First-principles data

molybdenum nickel phosphide Mo2Ni3P (space group P6_3/mmc) by LDA → density of states within about 0.4 eV of the Fermi energy 0.846 states/eV per atom
gallium aluminum nitride GaAlN2 (space group P3m1) by GGA-PBEsol → bulk modulus B 197 GPa
aluminum indium nitride AlInN2 (space group P4/mmm) by GW (G0W0@PBE) → computed smallest valence-to-conduction band gap at the same k-point 2.835 eV; vs expt.: Al0.5In0.5N (alloy, wurtzite, P63mc): optical gap = 2.56 eV (film, sputtered on sapphire, degenerate n-type 10^20-10^21 cm-3, Burstein-Moss shifted)
BaSrZr2O6 (space group Amm2), +1.5% biaxial strain in the (010) plane by PET-OMat-S (machine-learned potential) → volume per atom 15.2 Å^3/atom
hafnium niobium nitride HfNbN2 (space group P3m1) by LDA → ρ 9.256 g/cm³, nearest-neighbor distance averaged over all atoms 2.028 Å, a-axis lattice constant 3.264 Å, c lattice constant 5.821 Å, average distance from the Hf site to its 4 nearest neighbors 2.059 Å
ScIn3O6 (space group R3) by SevenNet-0+D3(BJ) (machine-learned potential) → volume per atom 12.7 Å^3/atom
Ba2CsAsBr2 (space group P-6m2), +1.5% biaxial strain in the (0001) plane, other dimensions held by HSE → computed smallest valence-to-conduction band gap at the same k-point 1.502 eV
MgZnO2 (space group R-3m), +2% uniaxial strain along [1-100] by rigid-ion Morse (force field) → energy relative to the unstrained structure 3.011 meV/atom, axial stress under uniaxial loading (tensile positive) 5.134 GPa